Simulation summary

Crystal & Symmetry & System & Method & Remark & Result & measured \\
\hline
tetragonal PbS & I4/mmm, #139 & - & r²SCAN+rVV10 & doubtful: two programs disagree under rev-vdW-DF2 & Poisson's ratio (Hill average) 0.270 & PbS (Fm-3m): Poisson's ratio = 0.28 (300 K, ultrasonic pulse-echo) \\
rhombohedral Sb3Te4 & R-3m, #166 & pressure: 1.5 GPa & r²SCAN+D3(BJ) & - & lattice constant a 4.405 Å; lattice constant c 38.38 Å; density 6.765 g/cm³; mean distance to the nearest neighbour 3.034 Å; shortest distance from Te to its first shell of neighbours 3.001 Å; longest distance from Te to its first shell of neighbours 3.169 Å & - \\
tetragonal Y2BiO2 & I4/mmm, #139 & +3.6% strain applied along the [100] axis & WC & - & calculated band gap 0.0 eV & unstrained Y2BiO2 (I4/mmm): band gap = 0 eV (a metal, no gap) \\
hexagonal SnS2 & P63/mmc, #194 & - & DFT-LDA & - & density of states within about 0.2 eV of the Fermi level 0.201 states/eV per atom & - \\
Ga5Al3Te3Se5 & P3m1 & at 0.5 GPa & HSE06+D3 & - & volume 27 Å³ per atom & - \\
rhombohedral PdPt3Se8 & R-3, #148 & +0.8% isotropic strain within the (0001) plane & v2-sregTM & - & density of states within about 0.4 eV of the Fermi level 0.638 states/eV per atom & - \\
tetragonal YTeSe2O & P4/nmm, #129 & - & MACE-MPA-0 (machine-learned potential) & - & energy of formation -1.6 eV per atom & - \\
trigonal ordered Cd0.625Hg0.375S & P3m1, #156 & +1.6% isotropic strain within the (11-20) plane & r2SCAN meta-GGA & - & strain normal to the (11-20) plane -1.796 % & - \\
monoclinic Cu2Cr2O7 & C2/m, #12 & - & SevenNet-0 (machine-learned potential) & doubtful: it relaxed to a cell whose proportions differ from the given one's by over 8% & volume 14 Å³ per atom & - \\
monoclinic Sr2Pd2Ag & C2/c, #15 & - & r2SCAN meta-GGA & - & volume 24 Å³ per atom & - \\
tetragonal Sr5Cd & P4/mmm, #123 & - & r2SCAN meta-GGA & - & density of states within about 0.2 eV of the Fermi level 1.179 states/eV per atom & - \\
trigonal Ni2InSn2 & P3m1, #156 & - & r2SCAN meta-GGA & - & density of states within about 0.2 eV of the Fermi level 0.472 states/eV per atom & - \\